Experimentally, unstrained Hf3Ge2 (U3Si2 type, P4/mbm) has a = 7.06, c = 3.72 Å. DFT-r2SCAN gives Hf3Ge2 (P4/mbm, no. 127) ((110)-plane biaxial strain: -1%) an a-axis lattice constant of 7.106 Å, a lattice constant c of 3.665 Å, a density ρ of 12.22 g cm⁻³, an average distance from each atom to its closest neighbor of 2.689 Å, a min. Ge–1NN distance of 2.600 Å and a longest center-to-vertex distance in the Ge coordination polyhedron of 2.834 Å.